Computed values

We ran r²SCAN on P diffusion along the Σ9 (221)[1-10] STGB in fcc Ir (remark: this method missed its lab check) and found that its substitutional P energy relative to the most stable P site there is 0.60 eV, its excess energy of the P_Ir–V_Ir defect complex over the most favorable P state there is 1.39 eV and its energy of interstitial or interstitialcy P above the most favourable P configuration there is 0.00 eV.

We ran GGA-PBEsol on P diffusion along the coincident-site Cu(111)/Si<sub>3</sub>N<sub>4</sub>(0001) heterointerface (β-Si<sub>3</sub>N<sub>4</sub>) (9:1 coincidence cell, rotation angle 0°, Si<sub>3</sub>N<sub>4</sub> strained by -0.3% and -0.3%) (remark: the same calculation in r2SCAN missed its lab check; an idealized interface) and found that its substitutional P energy relative to the most stable P site there is 0.00 eV, its excess energy of the P_Cu–V_Cu defect complex over the most favorable P state there is 0.70 eV and its energy of interstitial or interstitialcy P above the most favourable P configuration there is 0.45 eV.